When Ru substituting for Mo at the (112)[1-10] symmetric tilt grain boundary in C11b MoSi2 (one solute atom per 0.82 nm²) is calculated with r2SCAN meta-GGA (remark: not checked against measurements), the segregation energy from a substitutional site in bulk MoSi2 (negative if bound) (most stable site) is -0.33 eV. When Co on the Mo site at the tetragonal MoSi₂(110)/Si-terminated 3C-SiC(111) coincidence interface (solute on the most compressed Mo site, one per 0.71 nm², 4:9 cell match, 0.1° rotation, SiC strain -2% and -2.3%) is calculated with r2SCAN meta-GGA (remark: not checked against measurements; an idealized interface, with no sites tried inside the SiC), the segregation energy from a substitutional site in bulk MoSi2 (negative if bound) is -0.31 eV. We ran r2SCAN meta-GGA on Cu substituting for Si at the coincidence interface of tetragonal MoSi₂(110) with Ta-terminated WC-type TaN(0001) (Si replaced by a solute atom 1.0 Å from the interface, coverage one solute per 0.71 nm², 4 and 9 surface cells matched, relative rotation 0.1°, TaN strained 2.8% and 2.5%) (remark: not checked against measurements; an idealized interface, with no sites tried inside the TaN) and found that its segregation energy from a substitutional site in bulk MoSi2 (negative if bound) is -1.07 eV. We ran r2SCAN+rVV10 on tetragonal MoSi₂(110)/graphene-bilayer coincidence interface with Al replacing Mo (solute at the most open Mo position (substitutional), 0.71 nm² per solute, 4:13 matched surface cells, 13.9° in-plane twist, 2.1% and 1.8% strain on graphene) (remark: not checked against measurements; an idealized interface, with no sites tried inside the graphene) and found that its segregation energy from a substitutional site in bulk MoSi2 (negative if bound) is -3.03 eV. We ran r2SCAN meta-GGA on Mo on the Si site at the tetragonal MoSi₂(110)/O-terminated α-quartz SiO₂(0001) coincidence interface (antisite coverage of 1 per 1.59 nm², lattice matching 9:7 (surface cells), θ = 19°, ε(SiO₂) = 4.4%, 4%) (remark: not checked against measurements; an idealized interface, with no sites tried inside the SiO2; the partner has distorted) and found that its segregation energy from a substitutional site in bulk MoSi2 (negative if bound) (most stable site) is -2.82 eV.